DFT results

We ran SevenNet-0 (machine-learned potential) on BaMgAg₂P₂O₈ in P-3, trigonal and found that its lowest optical phonon frequency at Γ (imaginary shown as negative) is 50.88 cm⁻¹.
We ran DFT (r2SCAN) on Co₂Al₃Ni₃ in Pm, monoclinic and found that its atomic volume is 12 Å3/atom.
We ran DFT (LDA) on NbIr₂Co in P4/mmm, tetragonal and found that its ΔH_f is -0.5 eV/atom.
When Sr₂BiSbO₆ in C2/m, monoclinic is calculated with WC (remark: doubtful), the harmonic mean of the directional hole effective masses is 1.119 m0.
When Cd3Al2Se6 in R3 (on the lattice of Zn3Al2Se6) is calculated with hybrid DFT (HSE06), the theoretical E_g (direct) is 2.538 eV.
When TaMoFe4 in P-3m1 (+1.2% biaxial strain in the (0001) plane) is calculated with DFT-PBEsol (remark: doubtful), the atomic volume is 12 Å3/atom.
When Na₂NiS₂ in Ibam, orthorhombic is calculated with HISS (remark: not the ground state; doubtful: it relaxed to a cell whose proportions differ from the given one's by over 8%), the theoretical band gap is 2.0 eV.
When TiPtS₄ in P-3m1, trigonal is calculated with r2SCAN+D3(BJ), the lattice parameter a is 3.482 Å, the unit cell dimension c is 21.84 Å, the theoretical density is 5.376 g/cm^3 and the average nearest-neighbor distance ⟨d_NN⟩ is 2.404 Å.
We ran DFT (r2SCAN) on Na₂PbGe₂Te₄ in C2/m, monoclinic and found that its ⟨d_NN⟩ (Na site, 14-fold coordination) is 3.734 Å.
We ran r2SCAN+D3(BJ) on C₁₆H₁₁N₃ in P-1, triclinic (at 1 GPa) (remark: doubtful) and found that its electron band mass is 5.27 m0.
We ran rev-vdW-DF2 on ordered Mo₀.₇₅W₀.₂₅Se₂ in Cm, monoclinic and found that its relative energy E_rel (reference: R3m ordering) is 0.002 meV per atom.
We ran hybrid DFT (HSE06) on Sc2GaAlN4 in I-4 and found that its theoretical E_g (direct) is 4.167 eV.
When Y₃PSb₂ in P-3m1, trigonal (+1.5% biaxial strain in the (0001) plane) is calculated with DFT (r2SCAN), the lattice parameter a is 4.303 Å, the unit cell dimension c is 10.43 Å, the theoretical density is 5.374 g/cm^3, the average nearest-neighbor distance ⟨d_NN⟩ is 3.002 Å, the d_min(P–first shell) is 2.923 Å and the longest center-to-vertex distance in the P coordination polyhedron is 2.923 Å.
We ran HSE06+BSE on Ag₂TeCl₆ in R-3, rhombohedral and found that its binding energy of the first direct exciton is 0.894 eV, its E_X (lowest bright state) is 2.696 eV and its index of refraction at 589 nm (excitons included) is 2.390.
We ran r2SCAN+rVV10 on TaMo₂W₃Al₂ in C2, monoclinic (remark: doubtful: it includes the strain energy of another functional's geometry) and found that its ΔH_f is -0.2 eV/atom.
When WIrCu₄ in F-43m, cubic is calculated with mBEEF, the ΔH_f is 0.2 eV/atom.
We ran SevenNet-l3i5 (machine-learned potential) on Zr₃AlO in Cmcm, orthorhombic and found that its polycrystalline shear modulus in the Voigt-Reuss-Hill approximation is 47.75 GPa, its polycrystalline Young's modulus (Hill) is 127.3 GPa, its polycrystalline Poisson's ratio ν (Hill average) is 0.333, its longitudinal sound speed in the polycrystalline material is 5.697 km/s, its polycrystalline shear wave velocity is 2.852 km/s and its θ_D^el is 364.0 K.
When Y₂ZnSnO₆ in C2/m, monoclinic (at 7.5 GPa) is calculated with DD-RSH-CAM, the theoretical E_g (direct) is 5.998 eV and the median photon energy hν for optical transitions is 12.02 eV.
When V3NbW2Ag2 in Pmm2 (at 3 GPa) is calculated with MACE-MPA-0 (machine-learned potential), the atomic volume is 16 Å3/atom.
We ran SCAN on Rb₃NbO₄ in I-42m, tetragonal and found that its electron band mass is 0.58 m0.
We ran DFT-PBEsol on LiPtNiGa in F-43m, cubic and found that its theoretical density is 11.02 g/cm^3, its average nearest-neighbor distance ⟨d_NN⟩ is 2.529 Å, its lattice parameter a is 5.840 Å and its ⟨d_NN⟩ (Pt site, 8-fold coordination) is 2.529 Å.
We ran DFT-PBEsol on Nb₃W in Immm, orthorhombic and found that its average DOS within approximately ±0.2 eV of the Fermi level is 1.030 states/eV per atom and its ⟨v_F⟩ is 5.018 10⁵ m/s.
We ran HSE06+D3 on C₇H₅NO₅ in P-1, triclinic and found that its theoretical band gap is 3.6 eV.
We ran MACE-MPA-0 (machine-learned potential) on Ba₅P₂OSe in P4/mmm, tetragonal and found that its polycrystalline shear modulus in the Voigt-Reuss-Hill approximation is 21.51 GPa, its polycrystalline Young's modulus (Hill) is 54.89 GPa, its C11 is 83.54 GPa, its C12 is 15.06 GPa, its C13 is 20.73 GPa and its C33 is 87.86 GPa.